1. ordered BiSbSe0.5S0.5Te2 (No. 8), two-dimensional (2D) nanosheet, 1-layer: optB88-vdW (remark: doubtful) E_vac − E_VBM 6.05 eV